Q: What does HSE06 hybrid DFT give for PtSSe (P63mc) (on the lattice of HfSSe)?
A: The computed bandgap energy is 1.54 eV.

Q: What does DFT-LDA give for tetragonal TiMoWO9 (P4mm, no. 99)?
A: The computed bandgap energy is 0.00 eV.